Calculated properties

Within harmonic transition-state theory on r2SCAN+rVV10//rev-vdW-DF2, the elementary step Al(CH$_3$)$_2$BrCl* + TiBr$_3$* → Ti(CH$_3$)Br$_3$* + Al(CH$_3$)BrCl* on the Al-terminated (110) surface of γ-TiAl (remark: the same calculation in rev-vdW-DF2 missed its lab check on barriers; the energy of spin polarization is rev-vdW-DF2's; only an estimate, as no saddle converged; the slab's lower magnetic state isn't used; further bonds break past the saddle) is found to have a log10 of the forward rate constant in s⁻¹ (200 °C, per site at unit coverages) of 3.4, a log10 of the forward rate constant in s⁻¹ (300 °C, per site at unit coverages) of 4.9 and a log10 of the forward rate constant in s⁻¹ (400 °C, per site at unit coverages) of 5.8.
Within harmonic transition-state theory on optB88-vdW//rev-vdW-DF2, the reaction EtCpH* → (EtCp)* + H* on Ni(111) (EtCpH: 1-ethylcyclopentadiene) (remark: the same calculation in rev-vdW-DF2 missed its lab check on barriers) is found to have a log10 of the forward rate constant in s⁻¹ (200 °C) of 10.3, a log10 of the forward rate constant in s⁻¹ (300 °C) of 10.8, a log10 of the forward rate constant in s⁻¹ (400 °C) of 11.2, a log10 of the backward rate constant in s⁻¹ (300 °C, per site at unit coverages) of 4.9 and a log10 of the reaction probability per collision from the gas (300 °C) of 0.0.